DFT results

Q: What does DD-r2SCAN give for the Ge(C)-Mg(C) associate in cubic diamond (C) (net spin 0 μB at charge 0 and 1 μB at charge -1) (remark: it has rearranged away from the named sites; such values missed their lab check)?
A: The ΔE_rel at q = 0, initial geometry q = -1 is 1.50 eV, the Huang–Rhys factor S for relaxation in charge state 0 from the geometry of charge state -1 is 20, the effective vibrational quantum ħΩ at charge 0 along the generalized coordinate Q between charge states 0 and -1 is 75 meV, the ΔE_rel at q = -1, initial geometry q = 0 is 0.66 eV, the Huang–Rhys factor S for relaxation in charge state -1 from the geometry of charge state 0 is 9.7 and the effective vibrational quantum ħΩ at charge -1 along the generalized coordinate Q between charge states 0 and -1 is 68 meV.

Q: What does r²SCAN give for Si-doped GaSb (F-43m, 6.25% of Sb sites substituted, 1.1×10²¹ cm⁻³) (periodic array of neutral dopants, at the undoped r2SCAN+rVV10 lattice, no spin-orbit coupling) (remark: the same calculation in HSE06 missed its lab check)?
A: The computed energy gap change due to doping, between the band edges of host character is 0.005 eV.

Task: estimate the r²SCAN result for a Ge vacancy near the HfO2/Ge(001) interface (3.2 Å into the Ge from interface 1, the upper (001) face of Ge against HfO2, at a site bonded to 4 Ge) (remark: one site in one model; one charge is only metastable; includes a wider rearrangement of the stack; not converged with the cell's size; the same calculation in HSE06 missed its lab check).
Answer: thermodynamic transition level ε(-1/-2) relative to the Ge valence band maximum 0.81 eV

Task: estimate the optB88-vdW//rev-vdW-DF2 result for *CH3C(CH)OH → *CH3C(CH)O + *H on NiAl(100) (Al-terminated) (remark: not checked against measurements).
Answer: reaction energy E_rxn, non-interacting separate adsorbates -1.71 eV

Q: What does PBEsol (partly with r2SCAN force constants) + T-matrix and Boltzmann transport give for As(O) in α-Ga2O3 (No. 167) (charge +5, As relaxed off the site, like an interstitial beside a vacancy, no free-carrier scattering, 1e20 defects/cm³, 300 K, relaxation-time approximation) (remark: the same calculation in r2SCAN missed its lab check on dopants that give free carriers; the defect's scattering is probably a little low)?
A: The phonon frequency at 50% thermal conductivity accumulation is 2.5 THz and the phonon mean free path at 50% cumulative thermal conductivity is 22 nm.

Q: What does DD-r2SCAN give for the B(Si)-La(Hf) associate in zircon-type HfSiO4 (in its lowest form at each charge) (remark: not checked against measurements)?
A: The defect relaxation volume for q = 0 is 12.0 Å3, the strain derivative of the formation energy in charge state 0 under tensile biaxial strain in the (001) plane is -180 meV/%, the strain derivative of the defect formation energy for uniaxial stress along [100] (tensile strain positive), charge state 0, minimum over defect orientations is -94 meV/% and the dE_f/dε for uniaxial stress ∥ [100] (ε > 0 in tension, q = 0, max. over orientations) is -77 meV/%.

Task: estimate the optB88-vdW//rev-vdW-DF2 result for Al(CH3)3 adsorbed on Al-terminated RuAl(100) precovered with 2.5 Me-amd per nm² (1.61 nm² cell, Me-amd: N,N'-dimethylacetamidinate) (remark: the same calculation in rev-vdW-DF2 missed its lab check on clean surfaces).
Answer: adsorption energy E_ads (negative = bound) -1.08 eV

Q: What does r2SCAN + one-dimensional multiphonon theory with HSE06 coupling give for Zr on Si's site next to Zr on Si's site in α-quartz SiO2 (P3221) (net spin 0 μB at charge 0 and 1 μB at charge -1, in a metastable form at charge 0) (remark: the same atoms are lower as another defect; the pair isn't bound at some charges; from an extrapolated curve; such values missed their lab check badly, and real capture can be far faster)?
A: The electron capture cross-section σ_n at 300 K via direct multiphonon emission, defect charge q = 0 before capture is 6e-17 cm².

Q: What does PBEsol (partly with r2SCAN force constants) + T-matrix and Boltzmann transport give for Ga(C) in 3C-SiC (No. 216) (charge +1, 2 unpaired electrons, no free-carrier scattering, 1e20 defects/cm³) (remark: the same calculation in r2SCAN missed its lab check on dopants that give free carriers; the defect's scattering is probably a little low; leaves out scattering by the defect's spin or reorientation; may not be converged in the phonon mesh; rough, as its electronic state depends on the k-points; sensitive to a small gap between the defect's levels)?
A: The κ_lat at 300 K with boundary scattering (L = 20 nm) is 25.6 W/mK, the κ_lat at 300 K with boundary scattering (L = 100 nm) is 48.8 W/mK and the κ_lat at 300 K with boundary scattering (L = 1000 nm) is 72.9 W/mK.

Task: estimate the r²SCAN result for the Li(Mg)-Sc(Mg) associate in MgO (in its lowest form at each charge) (remark: not checked against measurements).
Answer: defect relaxation volume for q = 0 3.0 Å3, lower bound over defect orientations of the formation energy change per unit tensile biaxial strain in the (001) plane, defect charge 0 -47 meV/%, maximum dE_f/dε over defect orientations for biaxial tensile strain in the (001) plane, charge state 0 -39 meV/%, strain derivative of the defect formation energy for uniaxial stress along [110] (tensile strain positive), charge state 0, minimum over defect orientations -22 meV/% and dE_f/dε for uniaxial stress ∥ [110] (ε > 0 in tension, q = 0, max. over orientations) -17 meV/%

Q: What does transition-state theory on rev-vdW-DF2//r2SCAN+rVV10 give for the reaction Sn (adatom) + Si (top layer) → Sn (top layer) + Si (adatom) (an adatom's exchange into the top layer) on clean Si(001)-2×1 with +1.5% in-plane biaxial strain (2.44 nm² cell) (remark: not checked against measurements; a higher saddle may lie on the way; its electronic state is in doubt)?
A: The log10 of the rate coefficient for crossing the barrier, in s⁻¹, at 400 °C is 4.4, the log10 of the rate coefficient for crossing the barrier, in s⁻¹, at 600 °C is 6.3, the log10 of the rate coefficient for crossing the barrier, in s⁻¹, at 800 °C is 7.5 and the log10 of the rate coefficient for crossing the barrier, in s⁻¹, at 1000 °C is 8.3.

Task: estimate the PBEsol result for Na/Ga co-substituted wurtzite ZnO with cation-site fractions of 4.17% Na and 4.17% Ga (stress-free, one quasi-random Zn44Na2Ga2O48 cell, uniform polarization reversal through the layered hexagonal structure) (remark: not checked against measurements).
Answer: ferroelectric switching barrier 109.2 meV per formula unit, total energy change on polarization reversal with the dopant configuration frozen 1.8 meV per formula unit and spontaneous polarization P_s (half the switched charge along c) 84.8 μC/cm2